Simulation summary

Calculations on the cluster-model (Si10, H-capped, (100)-like) edge SiH(OH)-Si bond under oxidation by peracetic acid (PAA) with HF in aqueous solution (1 mol dm⁻³ preassociated etchant, 3 further water molecules treated explicitly, oxidation in more than one elementary step) with B3LYP-D4/C-PCM (remark: this method missed its lab check) yield a Gibbs energy rise at 25 °C (between the two points that set ωB97M-V's barrier) of 69.9 kJ/mol.

Calculations on the aqueous oxidation of the Si-Si bond of SiH(OH)-SiH2 in the ring SiH(OH)(SiH2)3 (a cluster model of amorphous silicon) by HO2⁻ (3 further explicit waters, etchant at 1 mol/L, multistep oxidation) with B3LYP-D4/C-PCM (remark: this method missed its lab check) yield a Gibbs energy rise at 25 °C (between the two points that set ωB97M-V's barrier) of 36.5 kJ/mol.

Calculations on the aqueous etch step in which water breaks the Ge-H bond of SiGe (modeled as the cluster Ge(GeH3)(SiH3)2-H) (3 additional explicit water molecules, pure water, direct pathway without an adduct) with B3LYP-D4/C-PCM (remark: this method missed its lab check; ωB97M-V's barriers for Ge and SiGe are far above those from measured etch rates) yield a Gibbs energy rise at 25 °C (between the two points that set ωB97M-V's barrier) of 195.5 kJ/mol.

With B3LYP-D4/C-PCM, we obtain for Zr-O bond breaking by F⁻(aq) in ZrO2 modeled as a Zr(OH)3-OZr(OH)3 cluster (no further explicit solvent waters, etchant at 1 M, metal binds the new group first) (remark: this method missed its lab check; the metal has fewer neighbors than in many solids, so may react far more easily than its film; the metal may hold too few waters; with so few waters the barrier may be far off; ωB97M-V's barriers on metals are below measured ones; forms with a further bridge, which can be much lower, were left out) a Gibbs energy rise at 25 °C (between the two points that set ωB97M-V's barrier) of 88.7 kJ/mol.

Calculations on the H3PO4-promoted aqueous-phase hydrolysis of the Si-O linkage in the SiH2(GeH3)-OH cluster representing SiGe (3 additional explicit water molecules, 1 M etchant, associative mechanism) with B3LYP-D4/C-PCM (remark: this method missed its lab check) yield a Gibbs energy rise at 25 °C (between the two points that set ωB97M-V's barrier) of 62.6 kJ/mol.

With B3LYP-D4/C-PCM, we obtain for the aqueous oxidation of the Si-Si bond of SiH(OSiH3)(SiH3)-SiH3 (a cluster model of silicon's native oxide) by H2O2 with F⁻ (1 mol dm⁻³ preassociated etchant, 3 further water molecules treated explicitly, oxidation in more than one elementary step) (remark: this method missed its lab check) a Gibbs energy rise at 25 °C (between the two points that set ωB97M-V's barrier) of 79.2 kJ/mol.

With B3LYP-D4/C-PCM, we obtain for the attack of water on SiF3-OGa(OH)2(H2O) (a cluster representing gallium silicate) that breaks the Si–O bond in aqueous solution (pure water, 3 explicit water molecules added, via the associative pathway) (remark: this method missed its lab check; the metal has fewer neighbors than in many solids, so may react far more easily than its film; the metal may hold too few waters; forms with a further bridge, which can be much lower, were left out) a Gibbs energy rise at 25 °C (between the two points that set ωB97M-V's barrier) of 44.6 kJ/mol.

With B3LYP-D4/C-PCM, we obtain for the H2SO5-induced oxidation in water of the Ge–Si linkage in a GeH2(OH)–SiH3 cluster representing SiGe (1 mol dm⁻³ preassociated etchant, 3 further water molecules treated explicitly, oxidation in more than one elementary step) (remark: this method missed its lab check; ωB97M-V's barriers for Ge and SiGe are far above those from measured etch rates) a Gibbs energy rise at 25 °C (between the two points that set ωB97M-V's barrier) of 72.5 kJ/mol.

With B3LYP-D4/C-PCM, we obtain for the aqueous Si-Si bond oxidation reaction Si(SiH3)(OH)2-SiH3 + H2O2 (cluster model of silicon) (1 extra explicit H2O, etchant concentration 1 mol/L, multi-step oxidative route) (remark: this method missed its lab check) a Gibbs energy rise at 25 °C (between the two points that set ωB97M-V's barrier) of 109.6 kJ/mol.

With B3LYP-D4/C-PCM, we obtain for the aqueous oxidation of the Si-Sb bond of Si(OH)3-SbH2 (a cluster model of antimony-doped silicon) by HO2⁻ (reactants plus 3 explicit H2O, etchant conc. 1 M, multistep oxidative route) (remark: this method missed its lab check) a Gibbs energy rise at 25 °C (between the two points that set ωB97M-V's barrier) of 50.9 kJ/mol.

Calculations on aqueous-phase scission of the tantalum–oxygen bond in TaO(OH)2-OTaO(OH)2 (a molecular model for Ta2O5) by HF (with 1 additional explicit H₂O, etchant 1 mol/L, path beginning with the incoming ligand binding to the metal) with B3LYP-D4/C-PCM (remark: this method missed its lab check; the metal has fewer neighbors than in many solids, so may react far more easily than its film; the metal may hold too few waters; ωB97M-V's barriers on metals are below measured ones; forms with a further bridge, which can be much lower, were left out) yield a Gibbs energy rise at 25 °C (between the two points that set ωB97M-V's barrier) of 56.4 kJ/mol.

With B3LYP-D4/C-PCM, we obtain for Si–Ge bond oxidation by aqueous H2O2/NH3 in the SiH2(OH)-GeH3 cluster model of SiGe (1 mol dm⁻³ preassociated etchant, 3 further water molecules treated explicitly, oxidation in more than one elementary step) (remark: this method missed its lab check; ωB97M-V's barriers for Ge and SiGe are far above those from measured etch rates) a Gibbs energy rise at 25 °C (between the two points that set ωB97M-V's barrier) of 43.3 kJ/mol.